Relaxed structures from a DFT study of NO on Se's site in free-standing monolayer 1T-PtSe2

They can include metastable forms and reference structures, such as a clean host or a free molecule. Learned potentials proposed many of the starting structures, and made any amorphous part.

A slab (NOPt25Se49, charge -1), relaxed in r2SCAN+rVV10:
76
Lattice="18.4222 0 0 -9.2111 15.9541 0 0 0 19" pbc="T T F"
Se 1.858 1.056 7.749
Se 16.568 1.057 7.749
Se 0.001 4.272 7.749
Se 5.542 1.079 7.868
Se 9.213 1.08 7.906
Se 12.884 1.079 7.868
Se 3.75 4.293 7.852
Se 7.374 4.262 7.935
Se 11.052 4.262 7.935
Se 14.677 4.292 7.852
Se 5.536 7.446 7.935
Se 12.89 7.446 7.935
Se -1.86 7.451 7.868
Se 1.863 7.451 7.869
Se -3.696 10.63 7.906
Se 0.002 10.635 7.881
Se 3.699 10.63 7.907
Se 7.375 10.631 7.935
Se 11.051 10.631 7.935
Se -5.531 13.809 7.868
Se -1.843 13.829 7.881
Se 1.846 13.829 7.881
Se 5.534 13.809 7.869
Se 9.213 13.757 7.853
Se 9.213 7.447 7.955
Pt 3.672 0.009 9.145
Pt 14.754 0.009 9.145
Pt 0.002 0.096 9.088
Pt -1.758 3.144 9.088
Pt 1.761 3.144 9.087
Pt 0.002 6.367 9.145
Pt 7.365 0.004 9.209
Pt 11.061 0.004 9.209
Pt 5.509 3.19 9.219
Pt 12.917 3.19 9.219
Pt -3.671 6.367 9.219
Pt 3.674 6.367 9.22
Pt -1.84 9.567 9.209
Pt 1.843 9.567 9.209
Pt -7.375 12.783 9.219
Pt -3.688 12.769 9.209
Pt 0.002 12.765 9.205
Pt 3.691 12.769 9.209
Pt 7.379 12.783 9.22
Pt 9.213 3.189 9.254
Pt 7.366 6.38 9.268
Pt 11.06 6.38 9.268
Pt -5.523 9.575 9.254
Pt 5.526 9.575 9.255
Pt 9.213 9.579 9.268
N 0.001 2.128 10.033
Se 3.593 2.127 10.461
Se 14.833 2.127 10.461
Se -1.792 5.239 10.461
Se 1.796 5.239 10.461
Se 0.002 8.481 10.514
Se -1.838 11.702 10.531
Se 1.842 11.702 10.532
Se -3.708 14.906 10.514
Se 0.002 14.889 10.531
Se 3.712 14.907 10.514
Se -7.412 14.973 10.461
Se 7.416 14.974 10.462
Se 7.346 2.113 10.558
Se 11.08 2.113 10.557
Se 5.502 5.304 10.563
Se 9.213 5.31 10.59
Se 12.924 5.304 10.562
Se -3.657 8.497 10.557
Se 3.66 8.497 10.558
Se 7.362 8.515 10.59
Se 11.064 8.515 10.589
Se -5.524 11.73 10.557
Se 5.527 11.73 10.558
Se 9.213 11.731 10.563
O 0.003 2.129 11.251

A slab (NOPt25Se49, charge -1), relaxed in HSE06:
76
Lattice="18.4601 0 0 -9.23 15.9869 0 0 0 19" pbc="T T F"
Se 1.924 1.02 8.066
Se 5.586 1.07 8.16
Se 9.252 1.073 8.208
Se 12.934 1.073 8.224
Se 16.635 1.13 8.244
Se -0.045 4.213 8.244
Se 3.715 4.293 8.197
Se 7.385 4.288 8.221
Se 11.057 4.283 8.211
Se 14.703 4.301 8.178
Se -1.846 7.447 8.224
Se 12.895 7.467 8.211
Se -3.687 10.636 8.207
Se 0.016 10.64 8.223
Se 11.055 10.645 8.221
Se -5.518 13.812 8.16
Se -1.82 13.84 8.191
Se 9.216 13.82 8.197
Se 1.87 13.851 8.223
Se 1.845 7.434 8.253
Se 5.514 7.468 8.285
Se 9.2 7.478 8.252
Se 3.705 10.651 8.265
Se 7.366 10.676 8.285
Se 5.561 13.869 8.254
Pt 0.09 0.086 9.441
Pt 1.817 3.077 9.44
Pt -5.495 15.962 9.43
Pt 11.091 0.002 9.52
Pt 14.793 0.029 9.533
Pt 5.539 3.187 9.493
Pt 9.223 3.2 9.518
Pt 12.903 3.21 9.512
Pt -0.013 6.359 9.532
Pt 11.059 6.405 9.528
Pt 14.747 6.405 9.512
Pt -1.84 9.578 9.52
Pt 1.848 9.575 9.546
Pt 12.917 9.597 9.518
Pt -7.374 12.794 9.493
Pt -3.675 12.776 9.49
Pt 0.016 12.78 9.514
Pt 3.708 12.797 9.546
Pt -1.826 15.979 9.49
Pt 16.549 3.235 9.554
Pt 3.67 6.362 9.564
Pt 7.369 6.396 9.558
Pt 5.532 9.596 9.589
Pt 9.222 9.605 9.558
Pt 7.401 12.826 9.564
N 0.48 1.855 10.496
Se 3.689 2.081 10.743
Se -7.342 14.949 10.743
Se 7.378 2.111 10.806
Se 11.07 2.13 10.823
Se 14.724 2.155 10.837
Se 1.806 5.206 10.801
Se 5.526 5.289 10.84
Se 9.225 5.321 10.836
Se 12.907 5.338 10.816
Se -1.888 5.356 10.837
Se -3.693 8.532 10.823
Se -0.005 8.505 10.832
Se 11.081 8.535 10.836
Se -5.523 11.74 10.806
Se -1.835 11.719 10.81
Se 1.85 11.721 10.835
Se 9.258 11.755 10.84
Se -3.675 14.911 10.778
Se 0.009 14.914 10.81
Se 3.708 14.936 10.832
Se 7.471 15.018 10.802
O -0.551 2.451 10.934
Se 3.67 8.507 10.877
Se 7.383 8.527 10.878
Se 5.544 11.752 10.878

A slab (NOPt25Se49, charge -1), relaxed in HSE06:
76
Lattice="18.4601 0 0 -9.23 15.9869 0 0 0 19" pbc="T T F"
Se 1.861 1.057 7.769
Se 16.599 1.058 7.77
Se 0 4.281 7.77
Se 5.553 1.081 7.887
Se 9.23 1.081 7.926
Se 12.908 1.08 7.888
Se 3.751 4.298 7.875
Se 14.71 4.297 7.876
Se -1.866 7.466 7.888
Se 1.866 7.466 7.888
Se -3.705 10.65 7.925
Se 0 10.655 7.901
Se 3.705 10.651 7.926
Se -5.543 13.835 7.887
Se 5.543 13.836 7.888
Se 9.23 13.79 7.876
Se -1.848 13.856 7.9
Se 1.848 13.856 7.901
Se 7.388 4.27 7.956
Se 11.073 4.27 7.956
Se 5.546 7.461 7.956
Se 9.23 7.46 7.976
Se 12.915 7.46 7.955
Se 7.388 10.651 7.956
Se 11.072 10.651 7.955
Pt 3.678 0.008 9.142
Pt 14.782 0.008 9.143
Pt 0 0.098 9.087
Pt -1.761 3.149 9.087
Pt 1.762 3.149 9.086
Pt 0 6.379 9.143
Pt 7.378 0.002 9.207
Pt 11.082 0.002 9.207
Pt 5.519 3.195 9.217
Pt 12.942 3.195 9.217
Pt -3.68 6.379 9.217
Pt 3.68 6.38 9.217
Pt -1.845 9.586 9.207
Pt 1.845 9.586 9.208
Pt -7.391 12.808 9.216
Pt -3.697 12.793 9.206
Pt 0 12.79 9.203
Pt 3.697 12.793 9.207
Pt 7.392 12.808 9.217
Pt 9.23 3.195 9.252
Pt 7.38 6.392 9.266
Pt 11.081 6.392 9.266
Pt -5.536 9.594 9.251
Pt 5.536 9.594 9.253
Pt 9.23 9.597 9.266
N 0.001 2.131 10.02
Se 3.603 2.129 10.436
Se 14.857 2.129 10.437
Se -1.799 5.254 10.437
Se 1.799 5.253 10.436
Se -7.426 15 10.436
Se 7.426 15 10.437
Se 7.362 2.115 10.533
Se 11.098 2.116 10.534
Se 5.512 5.313 10.538
Se 12.949 5.314 10.538
Se -3.667 8.515 10.533
Se 0 8.498 10.49
Se 3.667 8.515 10.534
Se -1.844 11.726 10.508
Se 1.844 11.725 10.509
Se -5.535 11.751 10.533
Se 5.536 11.751 10.534
Se 9.23 11.755 10.537
Se -3.717 14.935 10.489
Se 0 14.918 10.508
Se 3.717 14.936 10.49
Se 9.23 5.319 10.566
Se 7.376 8.531 10.566
Se 11.085 8.531 10.566
O 0.002 2.131 11.231

A slab (NOPt25Se49, charge -2, net moment 1 μB), relaxed in r2SCAN+rVV10:
76
Lattice="18.4222 0 0 -9.2111 15.9541 0 0 0 19" pbc="T T F"
Se 1.84 1.065 7.746
Se 16.577 1.065 7.746
Se -0.003 4.258 7.746
Se 5.531 1.079 7.814
Se 9.209 1.076 7.833
Se 12.886 1.078 7.814
Se 3.789 4.318 7.762
Se 14.63 4.317 7.762
Se -1.859 7.447 7.813
Se 1.855 7.447 7.814
Se -3.696 10.633 7.832
Se -0.002 10.634 7.81
Se 3.691 10.633 7.833
Se 9.208 13.706 7.761
Se -5.537 13.816 7.813
Se -1.848 13.831 7.81
Se 1.843 13.83 7.81
Se 5.532 13.816 7.814
Se 7.377 4.262 7.86
Se 11.039 4.262 7.859
Se 9.208 7.447 7.883
Se 5.535 7.454 7.86
Se 12.882 7.454 7.859
Se 7.365 10.625 7.859
Se 11.051 10.625 7.859
Pt 3.669 0.009 9.105
Pt 7.362 0.004 9.142
Pt 11.056 0.004 9.143
Pt 14.749 0.009 9.105
Pt -0.002 0.056 9.06
Pt -1.797 3.166 9.06
Pt 1.792 3.165 9.06
Pt -0.003 6.369 9.105
Pt -1.844 9.569 9.142
Pt 1.839 9.569 9.143
Pt -3.691 12.768 9.142
Pt -0.003 12.765 9.133
Pt 3.686 12.768 9.143
Pt 5.509 3.192 9.158
Pt 9.209 3.188 9.185
Pt 12.908 3.192 9.158
Pt -3.678 6.371 9.157
Pt 3.674 6.371 9.158
Pt 7.357 6.378 9.193
Pt 11.06 6.378 9.192
Pt -5.525 9.577 9.184
Pt 5.52 9.576 9.185
Pt 9.208 9.585 9.193
Pt -7.378 12.779 9.157
Pt 7.373 12.778 9.158
N -0.004 2.131 10.046
Se 3.607 2.129 10.42
Se 14.811 2.128 10.421
Se -1.806 5.256 10.421
Se 1.802 5.255 10.421
Se -7.408 14.958 10.42
Se 7.403 14.957 10.421
Se 7.349 2.108 10.497
Se 11.069 2.108 10.497
Se 5.5 5.306 10.497
Se 9.209 5.311 10.511
Se 12.917 5.306 10.496
Se -3.66 8.506 10.496
Se -0.003 8.496 10.456
Se 3.655 8.506 10.497
Se 7.359 8.515 10.512
Se 11.059 8.515 10.511
Se -5.52 11.727 10.496
Se -1.841 11.704 10.462
Se 1.835 11.704 10.463
Se 5.515 11.727 10.497
Se 9.209 11.729 10.496
Se -3.699 14.899 10.456
Se -0.003 14.887 10.462
Se 3.695 14.9 10.457
O -0.003 2.132 11.254

A slab (NOPt25Se49, charge +1, net moment 2 μB), relaxed in HSE06:
76
Lattice="18.4601 0 0 -9.23 15.9869 0 0 0 19" pbc="T T F"
Se 1.904 1.032 8.015
Se 5.565 1.056 8.047
Se 11.075 4.267 8.049
Se 12.919 7.46 8.049
Se -5.516 13.837 8.047
Se 9.251 1.055 8.07
Se 12.944 1.055 8.111
Se 3.641 4.248 8.128
Se 14.798 4.246 8.12
Se 7.376 4.273 8.057
Se -1.825 7.447 8.111
Se 1.828 7.435 8.137
Se 5.504 7.461 8.111
Se 9.208 7.474 8.059
Se -3.672 10.646 8.07
Se 0.015 10.645 8.115
Se 3.69 10.659 8.124
Se 7.367 10.687 8.111
Se 11.064 10.661 8.057
Se -1.82 13.841 8.083
Se 1.865 13.849 8.115
Se 5.552 13.884 8.137
Se 9.218 13.907 8.128
Se 16.628 1.124 8.176
Se -0.043 4.222 8.176
Pt -5.499 15.965 9.35
Pt 0.071 0.034 9.403
Pt 11.086 0 9.402
Pt 1.852 3.119 9.403
Pt 5.541 3.192 9.358
Pt 9.228 3.199 9.357
Pt 12.904 3.209 9.38
Pt 3.679 6.367 9.425
Pt 7.376 6.397 9.378
Pt 11.063 6.403 9.351
Pt 14.749 6.405 9.38
Pt -5.541 9.594 9.357
Pt -1.841 9.584 9.402
Pt 1.849 9.58 9.426
Pt 5.534 9.595 9.421
Pt 9.224 9.599 9.378
Pt -7.378 12.79 9.358
Pt -3.677 12.777 9.37
Pt 0.013 12.782 9.406
Pt 3.704 12.793 9.426
Pt 7.402 12.815 9.425
Pt -1.828 15.98 9.37
Pt 14.78 0.02 9.45
Pt 16.526 3.248 9.502
Pt -0.011 6.375 9.45
N 0.423 1.887 10.496
Se 3.72 2.092 10.674
Se 7.384 2.137 10.654
Se 11.064 2.152 10.674
Se 1.832 5.253 10.735
Se 5.551 5.307 10.697
Se 9.228 5.333 10.66
Se 12.89 5.348 10.675
Se -3.715 8.527 10.674
Se -0.004 8.521 10.729
Se 3.697 8.502 10.721
Se 7.395 8.52 10.696
Se 11.072 8.527 10.66
Se -5.542 11.722 10.654
Se -1.847 11.719 10.696
Se 1.856 11.718 10.72
Se 5.562 11.732 10.721
Se 9.256 11.724 10.697
Se -7.336 14.917 10.674
Se -3.671 14.909 10.673
Se 0.004 14.925 10.696
Se 3.695 14.928 10.729
Se 7.443 14.972 10.735
Se 14.695 2.152 10.763
Se -1.9 5.383 10.763
O -0.539 2.443 10.985

A slab (NOPt25Se49, net moment 1 μB), relaxed in HSE06:
76
Lattice="18.4601 0 0 -9.23 15.9869 0 0 0 19" pbc="T T F"
Se 3.857 4.358 7.652
Se 16.538 1.022 7.763
Se 1.792 1.073 7.821
Se 5.519 1.057 7.788
Se 9.22 1.064 7.802
Se 12.897 1.059 7.808
Se -0.021 4.212 7.821
Se 7.429 4.279 7.771
Se 11.098 4.274 7.821
Se -1.857 7.443 7.847
Se 1.829 7.448 7.788
Se 5.575 7.492 7.771
Se 9.271 7.484 7.821
Se -0.02 10.645 7.823
Se 3.686 10.649 7.802
Se 7.404 10.671 7.821
Se -1.867 13.845 7.823
Se 1.825 13.843 7.81
Se 5.519 13.837 7.808
Se -5.559 13.854 7.847
Se 14.812 4.249 7.869
Se 12.956 7.457 7.873
Se -3.699 10.654 7.858
Se 11.09 10.689 7.873
Se 9.24 13.9 7.869
Pt 1.906 3.232 8.997
Pt 5.559 3.219 9.048
Pt 3.721 6.402 9.048
Pt 3.666 0.021 9.11
Pt 7.366 0.003 9.103
Pt 18.381 0.057 9.15
Pt 16.624 3.1 9.15
Pt 9.237 3.199 9.104
Pt 12.925 3.187 9.125
Pt 0.005 6.361 9.11
Pt 7.405 6.407 9.085
Pt 11.091 6.396 9.143
Pt -1.849 9.578 9.145
Pt 1.839 9.575 9.103
Pt 5.543 9.598 9.104
Pt 9.239 9.605 9.142
Pt -3.705 12.794 9.145
Pt -0.017 12.78 9.12
Pt 3.673 12.774 9.111
Pt 7.377 12.797 9.125
Pt 1.823 15.978 9.111
Pt 5.492 15.96 9.115
Pt -3.672 6.368 9.173
Pt -5.533 9.595 9.17
Pt -7.397 12.82 9.173
N -0.491 1.848 10.206
Se 3.686 2.187 10.342
Se 1.891 5.296 10.343
Se 7.372 2.142 10.39
Se 11.069 2.122 10.414
Se 14.733 2.088 10.44
Se -1.801 5.252 10.446
Se 5.554 5.338 10.36
Se 9.227 5.328 10.41
Se 0.011 8.497 10.418
Se 3.695 8.511 10.39
Se 7.382 8.525 10.41
Se -1.852 11.721 10.439
Se 1.834 11.704 10.413
Se 5.527 11.722 10.414
Se -3.711 14.945 10.418
Se -0.023 14.92 10.413
Se 3.655 14.9 10.423
Se 7.329 14.912 10.44
Se -7.428 14.998 10.445
Se 12.922 5.304 10.455
Se -3.682 8.51 10.464
Se 11.072 8.524 10.458
Se -5.547 11.74 10.464
Se 9.208 11.736 10.455
O -0.274 1.972 11.348

A slab (NOPt25Se49, charge +1), relaxed in rev-vdW-DF2:
76
Lattice="18.5935 0 0 -9.2967 16.1024 0 0 0 19" pbc="T T F"
Se 16.678 1.042 7.668
Se 1.84 1.08 7.71
Se 5.566 1.066 7.727
Se 9.29 1.068 7.742
Se 13.001 1.067 7.732
Se -0.005 4.275 7.711
Se 3.756 4.315 7.715
Se 7.452 4.301 7.72
Se 1.846 7.508 7.728
Se 5.591 7.523 7.72
Se 3.711 10.731 7.742
Se 5.565 13.946 7.732
Se 11.172 4.3 7.75
Se 14.925 4.29 7.783
Se -1.861 7.505 7.776
Se 9.323 7.53 7.752
Se 13.049 7.51 7.795
Se -3.718 10.735 7.79
Se -0.01 10.729 7.766
Se 7.45 10.746 7.75
Se 11.169 10.766 7.795
Se -1.87 13.949 7.766
Se 1.846 13.948 7.752
Se -5.587 13.959 7.776
Se 9.318 14 7.782
Pt 1.913 3.252 8.943
Pt 5.578 3.236 9.032
Pt 3.732 6.433 9.033
Pt 3.697 0.015 9.065
Pt 7.425 0.003 9.071
Pt 18.536 0.085 9.088
Pt 16.779 3.128 9.089
Pt 9.299 3.221 9.063
Pt 13.028 3.217 9.066
Pt -3.696 6.418 9.118
Pt 0.002 6.415 9.065
Pt 7.448 6.447 9.051
Pt 11.169 6.442 9.091
Pt 1.856 9.649 9.071
Pt -5.572 9.665 9.116
Pt -1.859 9.653 9.103
Pt 5.58 9.663 9.063
Pt 9.304 9.672 9.091
Pt -7.446 12.913 9.117
Pt -3.726 12.887 9.103
Pt -0.008 12.877 9.088
Pt 3.711 12.874 9.07
Pt 7.44 12.894 9.066
Pt 1.849 16.099 9.07
Pt 5.553 16.088 9.059
N -0.474 1.873 10.158
Se 14.863 2.126 10.391
Se 3.674 2.175 10.358
Se 7.417 2.165 10.373
Se 11.157 2.152 10.384
Se -1.814 5.293 10.422
Se 1.861 5.315 10.358
Se 13.019 5.349 10.421
Se 5.59 5.374 10.38
Se 9.294 5.37 10.39
Se -3.711 8.571 10.437
Se 0.009 8.557 10.405
Se 3.724 8.561 10.373
Se 7.438 8.584 10.391
Se 11.153 8.586 10.426
Se -5.589 11.824 10.437
Se -1.863 11.807 10.424
Se 1.859 11.794 10.402
Se 5.583 11.807 10.384
Se 9.283 11.821 10.421
Se -0.013 15.036 10.402
Se 3.705 15.021 10.399
Se 7.414 15.029 10.391
Se -7.479 15.106 10.421
Se -3.741 15.053 10.404
O -0.297 1.974 11.332

A slab (NOPt25Se49, net moment 1 μB), relaxed in rev-vdW-DF2:
76
Lattice="18.5935 0 0 -9.2967 16.1024 0 0 0 19" pbc="T T F"
Se 1.953 1.019 8.027
Se 5.62 1.069 8.108
Se 9.318 1.071 8.142
Se 7.429 4.311 8.144
Se 11.139 4.308 8.126
Se 14.858 4.303 8.145
Se 12.995 7.522 8.126
Se -3.705 10.718 8.142
Se 11.137 10.734 8.144
Se -5.553 13.921 8.108
Se -1.831 13.939 8.143
Se 13.033 1.068 8.166
Se 16.75 1.131 8.2
Se -0.042 4.251 8.2
Se 3.696 4.308 8.163
Se -1.846 7.502 8.165
Se 1.851 7.489 8.203
Se 5.542 7.518 8.21
Se 9.263 7.534 8.161
Se 0.017 10.72 8.176
Se 3.723 10.733 8.207
Se 7.417 10.765 8.21
Se 1.881 13.949 8.176
Se 5.596 13.976 8.203
Se 9.273 13.969 8.163
Pt 0.092 0.062 9.442
Pt 1.852 3.11 9.442
Pt -5.527 16.073 9.42
Pt 11.17 0.002 9.487
Pt 14.896 0.026 9.515
Pt 5.575 3.211 9.454
Pt 9.291 3.223 9.462
Pt 12.996 3.235 9.461
Pt 16.643 3.273 9.529
Pt -0.012 6.41 9.514
Pt 3.695 6.412 9.53
Pt 7.422 6.443 9.498
Pt 11.137 6.452 9.461
Pt 14.852 6.451 9.461
Pt -1.854 9.648 9.487
Pt 1.86 9.647 9.518
Pt 5.571 9.665 9.539
Pt 9.287 9.674 9.498
Pt 13.01 9.665 9.462
Pt -7.431 12.89 9.454
Pt -3.7 12.866 9.459
Pt 0.015 12.873 9.491
Pt 3.732 12.888 9.519
Pt 7.451 12.917 9.53
Pt -1.837 16.094 9.459
N 0.432 1.898 10.4
Se 3.74 2.096 10.761
Se 7.436 2.141 10.779
Se 11.15 2.16 10.793
Se 14.819 2.172 10.842
Se 1.824 5.255 10.819
Se 5.574 5.334 10.821
Se -1.909 5.403 10.841
Se 9.292 5.366 10.796
Se 12.99 5.382 10.786
Se -3.733 8.587 10.792
Se -0.006 8.568 10.83
Se 7.441 8.586 10.841
Se 11.155 8.593 10.796
Se -5.573 11.812 10.779
Se -1.853 11.799 10.805
Se 1.866 11.805 10.833
Se 9.323 11.828 10.821
Se -7.383 15.035 10.761
Se -3.693 15.014 10.781
Se 0.011 15.028 10.805
Se 3.733 15.044 10.831
Se 7.517 15.115 10.819
Se 3.707 8.566 10.858
Se 5.591 11.829 10.858
O -0.538 2.458 10.973

A slab (NOPt25Se49, charge -1), relaxed in rev-vdW-DF2:
76
Lattice="18.5935 0 0 -9.2967 16.1024 0 0 0 19" pbc="T T F"
Se 1.941 1.026 8.031
Se 5.625 1.076 8.121
Se 14.798 4.338 8.127
Se -5.557 13.913 8.121
Se 9.318 1.079 8.164
Se 13.03 1.078 8.183
Se 16.759 1.139 8.211
Se -0.045 4.24 8.21
Se 3.735 4.322 8.161
Se 7.435 4.318 8.171
Se 11.138 4.314 8.16
Se -1.856 7.499 8.184
Se 1.857 7.486 8.214
Se 5.55 7.521 8.239
Se 9.266 7.533 8.199
Se 12.989 7.521 8.16
Se -3.713 10.714 8.164
Se 0.016 10.717 8.183
Se 3.73 10.729 8.223
Se 11.134 10.726 8.171
Se 7.417 10.756 8.239
Se -1.832 13.94 8.151
Se 9.281 13.928 8.162
Se 1.884 13.95 8.183
Se 5.601 13.972 8.214
Pt 0.09 0.081 9.432
Pt 1.834 3.102 9.431
Pt -5.532 16.076 9.418
Pt 11.172 0.002 9.501
Pt 14.9 0.029 9.519
Pt 5.58 3.21 9.474
Pt 9.288 3.223 9.493
Pt 12.995 3.234 9.49
Pt 16.657 3.265 9.535
Pt -0.013 6.405 9.519
Pt 3.695 6.409 9.547
Pt 7.422 6.443 9.531
Pt 11.137 6.452 9.498
Pt 14.852 6.452 9.49
Pt -1.853 9.647 9.501
Pt 1.861 9.644 9.528
Pt 9.287 9.673 9.531
Pt 13.009 9.668 9.493
Pt -7.427 12.885 9.475
Pt -3.701 12.868 9.473
Pt 0.016 12.872 9.497
Pt 3.734 12.889 9.528
Pt 7.454 12.918 9.547
Pt -1.838 16.094 9.472
Pt 5.571 9.666 9.567
N 0.484 1.868 10.504
Se 3.722 2.096 10.755
Se 7.431 2.127 10.81
Se 11.151 2.149 10.824
Se 14.828 2.174 10.845
Se 1.819 5.243 10.812
Se 5.57 5.33 10.843
Se -1.906 5.395 10.845
Se 9.29 5.361 10.83
Se 12.996 5.379 10.814
Se -3.723 8.591 10.824
Se -0.005 8.567 10.839
Se 11.159 8.597 10.83
Se -5.564 11.824 10.81
Se -1.849 11.802 10.816
Se 1.864 11.806 10.841
Se 9.325 11.835 10.843
Se -3.698 15.017 10.788
Se 0.011 15.023 10.815
Se 3.734 15.044 10.839
Se -7.391 15.051 10.756
Se 7.525 15.126 10.813
Se 3.698 8.567 10.881
Se 7.438 8.588 10.875
Se 5.586 11.837 10.881
O -0.54 2.46 10.969
